Calculated properties

Formula, Symmetry, Functional, Result
FeMoO₃, "C2/m, No. 12", HSE06, calculated min. direct gap 1.26 eV; density 5.86 g/cc; energy relative to competing phases 50 meV atom⁻¹
Cs₂Au₂Hg, "I4/mmm, No. 139", HSE06, calculated min. direct gap 0.99 eV; calculated Eg^SOC 0.91 eV
SrCoMoN₃, "C2/m, No. 12", r2SCAN, calculated min. direct gap 0.15 eV
Zn2In2NbN5, P21, r2SCAN, calculated min. direct gap 1.84 eV